{"compound": "Cu₃Ga₂Al₂", "space_group": "P4/mmm", "method": "DFT-r2SCAN", "formation enthalpy [eV per atom]": -0.1}
{"compound": "ZnHfN2", "space_group": "P3m1", "method": "a calculation of effective masses (r2SCAN on HSE06's structure, without spin-orbit coupling)", "separation ΔE between the top valence band and the next lower band at the hole band edge [eV]": 0.00}
{"compound": "BaZnSi₃P₄", "space_group": "P2₁/m", "method": "DFT-HSE06", "calculated direct band gap [eV]": 1.55, "calculated band gap in the presence of spin-orbit coupling [eV]": 1.29}
{"compound": "ZnB4N4", "space_group": "P31m", "method": "DFT-r2SCAN", "ρ [g cm⁻³]": 2.45, "E_hull (compound itself excluded from the hull) [meV per atom]": 122, "E_coh [eV per atom]": 6.15}
{"compound": "Tl₂Ca(CN₂)₂", "space_group": "P3̄m1", "method": "r2SCAN+rVV10", "cell volume per atom [A^3/atom]": 18}
{"compound": "La2TiN3", "space_group": "C2/c", "method": "DFT-r2SCAN", "net magnetization [μB per atom]": 0.0}
{"compound": "Ti₁₀Cd₂PbB₁₆", "space_group": "P3m1", "method": "DFT-PBEsol", "formation enthalpy [eV per atom]": -0.9}
{"compound": "CuBe₃AlO₅", "space_group": "R3m", "method": "DFT-PBEsol", "B_0 [GPa]": 203}
{"compound": "SrMgTe₂", "space_group": "P2/m", "method": "r2SCAN+rVV10", "cell volume per atom [A^3/atom]": 35}
{"compound": "C11b niobium disilicide", "system": "(110) facet, slab: large", "method": "RPBE", "hydrogen adsorption energy calculated with the RPBE functional [eV]": -0.05}
{"compound": "CaLaMgTaO₆", "space_group": "Pc", "system": "(010) facet", "method": "DFT-r2SCAN", "surface formation energy [J/m2]": 1.4}
{"compound": "MgIn2SnAs4", "space_group": "I-42m", "method": "r2SCAN+rVV10", "ρ [g cm⁻³]": 5.03, "E_hull (compound itself excluded from the hull) [meV per atom]": 0, "E_coh [eV per atom]": 3.23}
{"compound": "TiAl₂Ge", "space_group": "I4/mmm", "method": "DFT-r2SCAN", "average formation energy E_f for a vacancy set [eV]": 0.75}
{"compound": "wurtzite aluminium nitride", "method": "DFT (LDA)", "formation enthalpy [eV per atom]": -1.7, "measured": "formation enthalpy -318 kJ/mol, or -1.648 eV/atom (298.15 K)"}
{"compound": "Zn₇HfTaO₄N₅", "space_group": "Cc", "method": "DFT-HSE06", "calculated direct band gap [eV]": 2.73, "ρ [g cm⁻³]": 6.92, "E_hull (compound itself excluded from the hull) [meV per atom]": 72}
{"compound": "CaHf₂N₃", "space_group": "P3̄m1", "method": "r2SCAN+rVV10", "ρ [g cm⁻³]": 9.84, "E_hull (compound itself excluded from the hull) [meV per atom]": -10, "E_coh [eV per atom]": 6.97, "density of states at the Fermi level [per eV per atom]": 0.17}
{"compound": "NaLi5Co8Al10", "space_group": "P4mm", "method": "DFT-PBEsol", "G [GPa]": 29, "E [GPa]": 68}
{"compound": "Al₃BN₄", "space_group": "Pmn2₁", "method": "DFT-r2SCAN", "G [GPa]": 158, "E [GPa]": 389}
{"compound": "BiSeCl", "space_group": "Pnma", "system": "Pb on Bi's site", "method": "the study of a defect (r2SCAN+rVV10, against HSE06's band edges)", "ΔH_f of the defect at E_F = E_VBM + E_g/2 in its most favorable growth limit [eV]": 0.67}
{"compound": "Y4Si3", "space_group": "I-43d", "method": "r2SCAN+rVV10", "net magnetization [μB per atom]": 0.0}
{"compound": "Cs₃Ag₃Sb₂", "space_group": "R3̄m", "method": "r2SCAN+rVV10", "ρ [g cm⁻³]": 5.54, "E_hull (compound itself excluded from the hull) [meV per atom]": -13, "E_coh [eV per atom]": 2.60}
{"compound": "Ir₂GaGe₂", "space_group": "P4̄c2", "system": "(112) facet", "method": "DFT-r2SCAN", "surface formation energy [J/m2]": 0.9}
{"compound": "Fe₅Ga₂Si", "space_group": "I4/mmm", "method": "DFT-r2SCAN", "formation enthalpy [eV per atom]": -0.1}
{"compound": "nitrogen(IV) oxide (NO₂)", "space_group": "P2₁", "method": "r2SCAN+rVV10", "ρ [g cm⁻³]": 2.16, "E_coh [eV per atom]": 3.66, "measured": "NO2 (solid, Im-3): density 1.979 g/cm³ (78 K)"}
{"compound": "KMg₂BiSe", "space_group": "Pnma", "method": "HSE06+D3", "formation enthalpy [eV per atom]": -0.9}
{"compound": "K₆Ir₂O₉", "space_group": "Pmmn", "method": "DFT-r2SCAN", "cell volume per atom [A^3/atom]": 18}
{"compound": "CsPaP₂", "space_group": "R3̄m", "method": "r2SCAN+rVV10", "net magnetization [μB per atom]": 0.0}
{"compound": "Mg₈SbP₃N₁₂", "space_group": "Cm", "method": "r2SCAN+rVV10", "net magnetization [μB per atom]": 0.0}
{"compound": "AgMg₂GaSe₄", "space_group": "I4̄2m", "method": "HSEsol", "calculated direct band gap [eV]": 2.43, "calculated band gap in the presence of spin-orbit coupling [eV]": 2.35, "ρ [g cm⁻³]": 4.50, "E_hull (compound itself excluded from the hull) [meV per atom]": 17}
{"compound": "BeGa₂GeAs₄", "space_group": "I4̄2m", "method": "r2SCAN+rVV10", "cell volume per atom [A^3/atom]": 21}
{"compound": "Ti₄Au₆N₃", "space_group": "P4/mmm", "system": "(001) facet", "method": "DFT-r2SCAN", "surface formation energy [J/m2]": 0.6}
{"compound": "titanium(IV) oxide (TiO₂)", "space_group": "Pbca", "system": "(411) facet", "method": "DFT-r2SCAN", "E_vac − E_VBM [eV]": 7.5, "measured": "TiO2 (phase not stated): ionisation energy 7.3 eV"}